{"compound": "Hf2ZrNbN4", "space_group": "P4mm", "method": "PBEsol", "remark": "without LO-TO splitting", "highest-frequency Γ mode without LO–TO splitting [cm-1]": 606}
{"compound": "CsAuMgTe2", "space_group": "Cmme", "system": "+3% biaxial strain in the (010) plane", "method": "HSE06", "remark": "without LO-TO splitting", "highest-frequency Γ mode without LO–TO splitting [cm-1]": 273}
{"compound": "NbPdGa", "space_group": "P-6m2, No. 187", "method": "PET-OMat-S (machine-learned potential)", "remark": "without LO-TO splitting", "highest-frequency Γ mode without LO–TO splitting [cm-1]": 233}
{"compound": "BrF5 (bromine(V) fluoride)", "space_group": "Cmc21, No. 36", "method": "HSE06+D3(BJ)", "remark": "without LO-TO splitting", "highest-frequency Γ mode without LO–TO splitting [cm-1]": 713}
{"compound": "Al3W2V", "space_group": "P4/mmm, No. 123", "system": "lattice fixed to that of Ta3W2V", "method": "PBEsol", "remark": "without LO-TO splitting", "highest-frequency Γ mode without LO–TO splitting [cm-1]": 275}
{"compound": "BaMgYWO6", "space_group": "Cm, No. 8", "method": "r2SCAN", "remark": "without LO-TO splitting", "highest-frequency Γ mode without LO–TO splitting [cm-1]": 779}
{"compound": "ordered Cd0.875Hg0.125Se", "space_group": "P3m1, No. 156", "method": "PBEsol", "remark": "without LO-TO splitting", "highest-frequency Γ mode without LO–TO splitting [cm-1]": 198}
{"compound": "Be2CdZnO4", "space_group": "P3m1, No. 156", "method": "MACE-MPA-0 (machine-learned potential)", "remark": "without LO-TO splitting", "highest-frequency Γ mode without LO–TO splitting [cm-1]": 889}
{"compound": "SnPtO4", "space_group": "Cmmm, No. 65", "method": "MACE-MPA-0 (machine-learned potential)", "remark": "without LO-TO splitting", "highest-frequency Γ mode without LO–TO splitting [cm-1]": 695}
{"compound": "Y2LuGaO", "space_group": "P4/mmm, No. 123", "system": "pressurized to 15 GPa", "method": "HSE06", "remark": "without LO-TO splitting", "highest-frequency Γ mode without LO–TO splitting [cm-1]": 550}
{"compound": "Ca2Ag3La", "space_group": "P4/mmm, No. 123", "method": "PBEsol", "remark": "without LO-TO splitting", "highest-frequency Γ mode without LO–TO splitting [cm-1]": 170}
{"compound": "AgInS2", "space_group": "P-4m2", "method": "PBEsol", "remark": "without LO-TO splitting", "highest-frequency Γ mode without LO–TO splitting [cm-1]": 289}